LDA gives the (10-10) surface plane of Fe7GaAl4 in No. 164 (3.5 Å film) an electronic DOS in a window of about ±0.2 eV centered on the Fermi energy of 0.937 states/eV per atom, a spin polarization near the Fermi level of -24.41 % and a maximum site-projected spin moment of 2.430 μB.
HSE06 predicts that the (10-10) surface of BaPdAg2Ga4 in R-3m (6.3 Å film) has an electronic DOS in a window of about ±0.2 eV centered on the Fermi energy of 0.321 states/eV per atom.
vdW-DF predicts that the (101) surface plane of Au5Cu4Ge in No. 123 (9.2 Å film) (remark: doubtful) has an electronic DOS in a window of about ±0.2 eV centered on the Fermi energy of 0.289 states/eV per atom.
optPBE-vdW predicts that BaAuZnIn in No. 160 has an electronic DOS in a window of about ±0.2 eV centered on the Fermi energy of 0.755 states/eV per atom and an average Fermi velocity of 3.885 10⁵ m/s.
WC gives BaAg5Zn2 in No. 71 an electronic DOS in a window of about ±0.2 eV centered on the Fermi energy of 0.421 states/eV per atom.
LDA predicts that the (100) surface plane of UIr2Ge2 in No. 129 (8.3 Å film) (remark: not the ground state) has an electronic DOS in a window of about ±0.2 eV centered on the Fermi energy of 1.592 states/eV per atom and a spin polarization near the Fermi level of 71.47 %.
HSE06 predicts that the (110) surface plane of MgTa4Rh5 in No. 123 (8.2 Å film) has an electronic DOS in a window of about ±0.2 eV centered on the Fermi energy of 0.708 states/eV per atom.
BEEF-vdW predicts that the (010) surface plane of Nb11Mo in No. 65 (13.8 Å film) has an electronic DOS in a window of about ±0.2 eV centered on the Fermi energy of 1.357 states/eV per atom.
HSE06 gives a (110) slab of Ti2CO (about 8 Å thick, with Mn for the outermost Ti) an electronic DOS in a window of about ±0.2 eV centered on the Fermi energy of 0.202 states/eV per atom and a spin polarization near the Fermi level of -47.60 %.
PBEsol gives the (11-20) surface of VB3 in R-3m (4.4 Å film) an electronic DOS in a window of about ±0.2 eV centered on the Fermi energy of 0.342 states/eV per atom.
r2SCAN+SOC gives the (100) surface plane of Pt8In in No. 139 (4.2 Å film) an electronic DOS in a window of about ±0.2 eV centered on the Fermi energy of 1.558 states/eV per atom.
HISS gives the (111) surface of Ca8Rh in Fm-3m (12.7 Å film) (remark: doubtful) an electronic DOS in a window of about ±0.2 eV centered on the Fermi energy of 0.752 states/eV per atom.
HISS gives the (100) surface plane of ZrMoSi in No. 62 (10.4 Å film) an electronic DOS in a window of about ±0.2 eV centered on the Fermi energy of 0.444 states/eV per atom.
HSE06 gives the (001) surface plane of ZrPtGa2 in No. 62 (9.8 Å film) an electronic DOS in a window of about ±0.2 eV centered on the Fermi energy of 0.471 states/eV per atom.
r2SCAN gives ErZn2 in No. 74 an electronic DOS in a window of about ±0.2 eV centered on the Fermi energy of 1.326 states/eV per atom, a spin polarization near the Fermi level of -60.91 % and a maximum site-projected spin moment of 2.784 μB.
r2SCAN predicts that the (311) surface plane of L12 VRh3 (5.7 Å film) has an electronic DOS in a window of about ±0.2 eV centered on the Fermi energy of 1.023 states/eV per atom.
r2SCAN+SOC predicts that the (001) surface of Hf4TiC2N3 in Immm (7.9 Å film) has an electronic DOS in a window of about ±0.2 eV centered on the Fermi energy of 0.363 states/eV per atom.
PBEsol gives Ta5Ru in No. 12 an electronic DOS in a window of about ±0.2 eV centered on the Fermi energy of 0.673 states/eV per atom.
r2SCAN+SOC gives the (100) surface plane of Tc2P3 in No. 12 (5.1 Å film) an electronic DOS in a window of about ±0.2 eV centered on the Fermi energy of 0.533 states/eV per atom.
optPBE-vdW predicts that the (001) surface of CoPt2 in Cmcm (3.8 Å film) has an electronic DOS in a window of about ±0.2 eV centered on the Fermi energy of 1.616 states/eV per atom, a spin polarization near the Fermi level of -51.56 % and a maximum site-projected spin moment of 2.014 μB.
r2SCAN predicts that FeRhPdZn in F-43m has an electronic DOS in a window of about ±0.2 eV centered on the Fermi energy of 0.619 states/eV per atom, an average Fermi velocity of 3.121 10⁵ m/s, a spin polarization near the Fermi level of -71.67 % and a maximum site-projected spin moment of 3.450 μB.
r2SCAN predicts that the (100) surface plane of Y2Rh2Zn in No. 15 (9.5 Å film) has an electronic DOS in a window of about ±0.2 eV centered on the Fermi energy of 0.621 states/eV per atom.
vdW-DF-cx gives the (110) surface of TiNb in P4/mmm (7.2 Å film) an electronic DOS in a window of about ±0.2 eV centered on the Fermi energy of 1.692 states/eV per atom.
r2SCAN+rVV10 gives the (101) surface plane of Cr8Rh in No. 139 (10.8 Å film) an electronic DOS in a window of about ±0.2 eV centered on the Fermi energy of 0.980 states/eV per atom.
r2SCAN gives the (110) surface of HfPd2In in P4/mmm (9.5 Å film) an electronic DOS in a window of about ±0.2 eV centered on the Fermi energy of 0.514 states/eV per atom.
r2SCAN predicts that the (11-20) surface plane of CoCuSn2 in No. 187 (4.0 Å film) has an electronic DOS in a window of about ±0.2 eV centered on the Fermi energy of 0.584 states/eV per atom.
PBEsol gives the (100) surface plane of RhPt2B in No. 59 (4.2 Å film) an electronic DOS in a window of about ±0.2 eV centered on the Fermi energy of 1.306 states/eV per atom.
PBEsol predicts that the (11-20) surface plane of Mn3Fe2Co2 in No. 160 (3.6 Å film) (remark: doubtful) has an electronic DOS in a window of about ±0.2 eV centered on the Fermi energy of 1.170 states/eV per atom, a spin polarization near the Fermi level of -12.75 % and a maximum site-projected spin moment of 3.423 μB.
mBEEF gives the (11-20) surface plane of CoNiCuAl2 in No. 156 (7.8 Å film) an electronic DOS in a window of about ±0.2 eV centered on the Fermi energy of 0.652 states/eV per atom.
PBEsol predicts that the (110) surface plane of ordered W0.4Mo0.6 in No. 139 (4.4 Å film) has an electronic DOS in a window of about ±0.2 eV centered on the Fermi energy of 0.994 states/eV per atom.
PBEsol gives the (100) surface plane of Mg2Ga2Al3 in No. 12 (4.7 Å film) an electronic DOS in a window of about ±0.2 eV centered on the Fermi energy of 0.407 states/eV per atom.
PBEsol gives the (100) surface plane of VSn2 in No. 140 (10.0 Å film) an electronic DOS in a window of about ±0.2 eV centered on the Fermi energy of 1.178 states/eV per atom.